Simulation summary

O6ScY3 in R-3, ion: O, by: vacancy, directions: 1
functional: a learned potential (on structures that it relaxed and DFT didn't)
E_m(V_O) along the lowest-barrier path (MLIP): 0.92 eV